Mo3TaCN(100) surface (Imm2), 4.3 Å film by r2SCAN → E_surf 2.06 J/m^2
Sr2SnO4 (Cmce, orthorhombic), substitutional Re on the Sn site, substituted fraction x = 1/4 by HSE06 → lattice constant a 5.681 angstrom, cell parameter along the b axis 12.48 angstrom, lattice parameter c 5.785 angstrom, average distance from the dopant site to its 6 nearest neighbors 2.020 angstrom, relative change in mean atomic volume -1.049 %